Computed values

PbMgSe2 (space group P4/mmm); MS-B86bl; volume: 26 Å³/atom
C2F3N (space group P21/c), at p = 1.5 GPa; r2SCAN+D3(BJ); volume: 13 Å³/atom
HgCdTe2 (space group P63mc); PET-OMAD-S (machine-learned potential); volume: 34 Å³/atom
Cd3PbS2Te2 (space group R3m); DFT-PBEsol; volume: 31 Å³/atom
GaAl2C (space group P63/mmc); DFT-PBEsol; volume: 13 Å³/atom
Nb7Ru (space group Im-3m); DFT-PBEsol; volume: 17 Å³/atom
Ni2CuAl3 (space group P3m1); AM05; volume: 13 Å³/atom
LiAcFeH6 (space group P3m1); DFT-PBEsol; volume: 10 Å³/atom